First-principles data

formula, symmetry, functional, mean atomic volume [Å^3/atom]
BaThSbS, P4/nmm, r²SCAN+rVV10, 32.2
ZnVReO7, P-3, r²SCAN+rVV10, 12.4
Na2Pd3Pt3GeSi3, Pm, r2SCAN meta-GGA, 16.8
Li4CoFe3O8, Pmma, r²SCAN+U, 9.1
inverse spinel NiGa2O4, P4_122, HSE06 hybrid DFT, 10.1
LiPb4GdTh6Cl36, P3, r²SCAN+rVV10, 30.1
Cu2SiTe3, Cc, r2SCAN meta-GGA, 26.0
Ti3BO, Pnma, r2SCAN meta-GGA, 11.5